formula & system & theory & remark & result \\
\hline
polar Pca2₁ phase of ZrO2 with 6.25 cat.% Y and 3.12 cat.% W & stress-free, one quasi-random Zr29Y2WO64 cell, uniform polarization reversal with the polar and spacer layers swapping roles & LDA & not checked against measurements & polarization switching barrier 29.9 meV per formula unit; energy of the switched state relative to the initial state, with the dopant sites unchanged 0.2 meV per formula unit; P_s along c (ΔP/2) 55.7 μC/cm² \\
polar o-Hf0.5Zr0.5O2 with 12.5% of the cations replaced by Cr and 3.12% of the O sites left vacant as compensation & stress-free, one quasi-random Hf14Zr14Cr4O62 cell, uniform polarization reversal with oxygen crossing the cation planes, through Pbcm & HSE06 on r²SCAN+rVV10 geometries & not checked against measurements & polarization switching barrier 214.5 meV per formula unit \\
polar o-HfO2 with 6.25% of the cations replaced by Pr and 1.56% of the O sites left vacant as compensation & stress-free, one quasi-random Hf30Pr2O63 cell, lowest unconstrained path found for polarization reversal in 32 formula units & r²SCAN & not checked against measurements & polarization switching barrier 51.3 meV per formula unit \\
polar Pca2₁ phase of HfO2 with 6.25 cat.% La and 6.25 cat.% Nb & (001) film at +2% biaxial strain, one quasi-random Hf28La2Nb2O64 cell, uniform polarization reversal with the polar and spacer layers swapping roles & r²SCAN & not checked against measurements & polarization switching barrier 2.6 meV per formula unit; energy of the switched state relative to the initial state, with the dopant sites unchanged -3.1 meV per formula unit; P_s along c (ΔP/2) 39.3 μC/cm² \\
polar orthorhombic (Pca21) ZrO2 with Sr on 6.25% of the cation sites and W on 6.25% of the cation sites & stress-free, one quasi-random Zr28Sr2W2O64 cell, uniform polarization reversal with oxygen crossing the cation planes, through Pbcm & LDA & not checked against measurements & polarization switching barrier 114.3 meV per formula unit; energy of the switched state relative to the initial state, with the dopant sites unchanged 0.1 meV per formula unit; P_s along c (ΔP/2) 67.2 μC/cm² \\
polar orthorhombic (Pca21) Hf0.5Zr0.5O2 & (101) film at 0% biaxial strain, one quasi-random Hf16Zr16O64 cell, uniform polarization reversal through the tetragonal structure & LDA & not checked against measurements & polarization switching barrier 58.2 meV per formula unit; P_s along c (ΔP/2) 56.7 μC/cm² \\
polar o-Hf0.5Zr0.5O2 with 6.25% of the cations replaced by Tb and 1.56% of the O sites left vacant as compensation & stress-free, one quasi-random Hf15Zr15Tb2O63 cell, uniform polarization reversal through the tetragonal structure & LDA & not checked against measurements & polarization switching barrier 40.4 meV per formula unit; energy of the switched state relative to the initial state, with the dopant sites unchanged 17.5 meV per formula unit; P_s along c (ΔP/2) 51.1 μC/cm² \\
wurtzite polymorph of AlN with P substituting for 8.33 of every 100 anions & stress-free, Al48P4N44 cell, lowest unconstrained path found for polarization reversal in 48 formula units & HSE06 on r²SCAN+rVV10 geometries & not checked against measurements & polarization switching barrier 83.4 meV per formula unit \\
wurtzite GaN co-doped with Zn (16.7% of cation sites) and Si (16.7% of cation sites) & (0001) film at +2% biaxial strain, one quasi-random Ga32Zn8Si8N48 cell, lowest unconstrained path found for polarization reversal in 48 formula units & HSE06 on r²SCAN+rVV10 geometries & not checked against measurements & polarization switching barrier 92.4 meV per formula unit \\
ferroelectric orthorhombic HfO2 (space group Pca21) with 3.12% of the anion sites occupied by N and 3.12% by H & stress-free, Hf32O60N2H2 cell, lowest unconstrained path found for polarization reversal in 32 formula units & LDA & not checked against measurements & polarization switching barrier 58.6 meV per formula unit \\
wurtzite ZnO with titanium substituted on 4.17% of cation sites and a compensating cation-vacancy concentration of 4.17% of cation sites & stress-free, one quasi-random Zn44Ti2O48 cell, uniform polarization reversal through the layered hexagonal structure & GGA-PBEsol & not checked against measurements & polarization switching barrier 83.2 meV per formula unit; energy of the switched state relative to the initial state, with the dopant sites unchanged 0.0 meV per formula unit; P_s along c (ΔP/2) 84.4 μC/cm² \\
polar orthorhombic (Pca21) HfO2 with La on 6.25% of the cation sites and compensating vacancies on 1.56% of the O sites & (111) film at 0% biaxial strain, one quasi-random Hf30La2O63 cell, uniform polarization reversal through the tetragonal structure & r²SCAN+rVV10 & not checked against measurements; the tetragonal structure is distorted & polarization switching barrier 73.2 meV per formula unit; energy of the switched state relative to the initial state, with the dopant sites unchanged 48.4 meV per formula unit; P_s along c (ΔP/2) 47.8 μC/cm²; out-of-plane component of the spontaneous polarization (P_s) 27.8 μC/cm² \\
wurtzite GaN co-doped with Zn (16.7% of cation sites) and Zr (16.7% of cation sites) & (0001) film at -2% biaxial strain, one quasi-random Ga32Zn8Zr8N48 cell, uniform polarization reversal through the layered hexagonal structure & r²SCAN & not checked against measurements & polarization switching barrier 449.3 meV per formula unit; energy of the switched state relative to the initial state, with the dopant sites unchanged -3.8 meV per formula unit; P_s along c (ΔP/2) 130.6 μC/cm² \\
wurtzite GaN co-doped with Ca (16.7% of cation sites) and Hf (16.7% of cation sites) & (0001) film at -2% biaxial strain, one quasi-random Ga32Ca8Hf8N48 cell, lowest unconstrained path found for polarization reversal in 48 formula units & r²SCAN & not checked against measurements & polarization switching barrier 70.3 meV per formula unit \\
polar o-HfO2 with 6.25% of the cations replaced by Eu and 1.56% of the O sites left vacant as compensation & stress-free, one quasi-random Hf30Eu2O63 cell, uniform polarization reversal through the tetragonal structure & r²SCAN & not checked against measurements; the tetragonal structure is distorted & polarization switching barrier 69.7 meV per formula unit; energy of the switched state relative to the initial state, with the dopant sites unchanged 25.7 meV per formula unit; P_s along c (ΔP/2) 47.1 μC/cm² \\
polar o-Hf0.5Zr0.5O2 with 6.25% of the cations replaced by Ba and 3.12% of the O sites left vacant as compensation & (001) film at 0% biaxial strain, one quasi-random Hf15Zr15Ba2O62 cell, uniform polarization reversal with oxygen crossing the cation planes, through Pbcm & LDA & not checked against measurements & polarization switching barrier 127.5 meV per formula unit; energy of the switched state relative to the initial state, with the dopant sites unchanged -0.2 meV per formula unit; P_s along c (ΔP/2) 60.0 μC/cm² \\